Calculated properties

Compound; Symmetry; Theory; Result
AuScO2; R-3m; r²SCAN; "average Au vibrational frequency ωav 91 cm⁻¹; average Sc vibrational frequency ωav 263 cm⁻¹; average O vibrational frequency ωav 446 cm⁻¹"
rhombohedral Gd1 K1 Te2; R-3m; r²SCAN+rVV10; "average K vibrational frequency ωav 115 cm⁻¹; average Gd vibrational frequency ωav 94 cm⁻¹; average Te vibrational frequency ωav 94 cm⁻¹"
orthorhombic Mg2 S2 Se1 Zn1; Cmc2_1; r²SCAN; "average Mg vibrational frequency ωav 256 cm⁻¹; average Zn vibrational frequency ωav 144 cm⁻¹; average Se vibrational frequency ωav 149 cm⁻¹; average S vibrational frequency ωav 244 cm⁻¹"
tetragonal Ba1 Fe5 O15 Sr4; P4/mmm; r²SCAN+U; "arithmetic mean of the phonon frequencies 276 cm⁻¹; first-moment Debye temperature 529 K; largest phonon DOS gap 0 cm⁻¹; zero-point energy 51.3 meV/atom; cv at 298 K 0.526 J/g·K"
RuOF; P42/m; r²SCAN; "average Ru vibrational frequency ωav 242 cm⁻¹; average O vibrational frequency ωav 521 cm⁻¹; average F vibrational frequency ωav 313 cm⁻¹"
monoclinic Ir1 S4; P2_1/c; r²SCAN+rVV10; "average Ir vibrational frequency ωav 136 cm⁻¹; average S vibrational frequency ωav 285 cm⁻¹"
trigonal O6 Sc2 Se1; P321; r²SCAN; "average Sc vibrational frequency ωav 277 cm⁻¹; average Se vibrational frequency ωav 328 cm⁻¹; average O vibrational frequency ωav 470 cm⁻¹"
trigonal Ca1 F6 Li1 V1; P312; r²SCAN+U; "average Li vibrational frequency ωav 346 cm⁻¹; average Ca vibrational frequency ωav 223 cm⁻¹; average V vibrational frequency ωav 327 cm⁻¹; average F vibrational frequency ωav 281 cm⁻¹"
BaAuS6; P-1; r²SCAN+rVV10; "arithmetic mean of the phonon frequencies 196 cm⁻¹; first-moment Debye temperature 377 K; largest phonon DOS gap 103 cm⁻¹; zero-point energy 36.5 meV/atom; cv at 298 K 0.343 J/g·K"
cubic Mn1 N2 O6; Pa-3; r²SCAN+U; "average Mn vibrational frequency ωav 160 cm⁻¹; average N vibrational frequency ωav 947 cm⁻¹; average O vibrational frequency ωav 483 cm⁻¹"
cubic Co3 Mn1 Se4; P-43m; r²SCAN; "arithmetic mean of the phonon frequencies 165 cm⁻¹; first-moment Debye temperature 317 K; largest phonon DOS gap 12 cm⁻¹; zero-point energy 30.7 meV/atom; cv at 298 K 0.343 J/g·K"
Sr6SnO8; Fm-3m; r²SCAN; "average Sr vibrational frequency ωav 144 cm⁻¹; average Sn vibrational frequency ωav 195 cm⁻¹; average O vibrational frequency ωav 345 cm⁻¹"
TlYbS2; R-3m; r²SCAN; "arithmetic mean of the phonon frequencies 136 cm⁻¹; first-moment Debye temperature 262 K; largest phonon DOS gap 39 cm⁻¹; zero-point energy 25.4 meV/atom; cv at 298 K 0.216 J/g·K"
tetragonal Cu1 Ga1 O3 S1 Sr2; P4/nmm; r²SCAN; "average Sr vibrational frequency ωav 143 cm⁻¹; average Cu vibrational frequency ωav 97 cm⁻¹; average Ga vibrational frequency ωav 242 cm⁻¹; average O vibrational frequency ωav 382 cm⁻¹; average S vibrational frequency ωav 232 cm⁻¹"
monoclinic Fe2 O5 P1; C2/c; r²SCAN+U; "average Fe vibrational frequency ωav 213 cm⁻¹; average P vibrational frequency ωav 651 cm⁻¹; average O vibrational frequency ωav 486 cm⁻¹"
NaCl-type RbBr; -; r²SCAN+rVV10; "average Rb vibrational frequency ωav 73 cm⁻¹; average Br vibrational frequency ωav 74 cm⁻¹"
tetragonal Ag2 Mn1 Sn1 Te4; I-42m; r²SCAN+rVV10; "average Ag vibrational frequency ωav 81 cm⁻¹; average Mn vibrational frequency ωav 149 cm⁻¹; average Sn vibrational frequency ωav 126 cm⁻¹; average Te vibrational frequency ωav 104 cm⁻¹"
CoP3; Im-3; r²SCAN; "arithmetic mean of the phonon frequencies 336 cm⁻¹; first-moment Debye temperature 644 K; largest phonon DOS gap 0 cm⁻¹; zero-point energy 62.4 meV/atom; cv at 298 K 0.525 J/g·K"
monoclinic F5 Mn1 V1; C2/c; r²SCAN+U; "average Mn vibrational frequency ωav 191 cm⁻¹; average V vibrational frequency ωav 331 cm⁻¹; average F vibrational frequency ωav 283 cm⁻¹"
rhombohedral Ba3 O9 Ru2; R-3c; r²SCAN; "average Ba vibrational frequency ωav 88 cm⁻¹; average Ru vibrational frequency ωav 250 cm⁻¹; average O vibrational frequency ωav 369 cm⁻¹"
tetragonal Ga1 Mo1 O4; I4_1md; r²SCAN+U; "average Ga vibrational frequency ωav 228 cm⁻¹; average Mo vibrational frequency ωav 256 cm⁻¹; average O vibrational frequency ωav 470 cm⁻¹"
monoclinic F1 Mo1 O4 Sm1; P2_1/c; r²SCAN; "average Sm vibrational frequency ωav 138 cm⁻¹; average Mo vibrational frequency ωav 297 cm⁻¹; average O vibrational frequency ωav 441 cm⁻¹; average F vibrational frequency ωav 273 cm⁻¹"
tetragonal Al2 B2 Fe1; P4/mbm; r²SCAN; "average Fe vibrational frequency ωav 242 cm⁻¹; average Al vibrational frequency ωav 318 cm⁻¹; average B vibrational frequency ωav 585 cm⁻¹"
Bi3InMo2O12; C2/c; r²SCAN; "average Bi vibrational frequency ωav 102 cm⁻¹; average In vibrational frequency ωav 165 cm⁻¹; average Mo vibrational frequency ωav 281 cm⁻¹; average O vibrational frequency ωav 407 cm⁻¹"